Calculated properties

Crystal	Symmetry	Case	measured	Theory	Remark	Formation energy [eV per atom]
Ag3Cu3Pb2	Pmm2	-	-	RPBE	doubtful: it includes the strain energy of another functional's geometry	0.25
zinc metasilicate	Ibam	started as Ibam	ZnSiO3 (phase not stated): formation enthalpy = -1260 kJ/mol (298 K)	PBE	-	-2.22
GeTiO4	Cmmm	-	-	SevenNet-0 (machine-learned potential)	-	-2.36
Mg4HgO5	R-3m	-	-	MACE-MPA-0 (machine-learned potential)	-	-2.28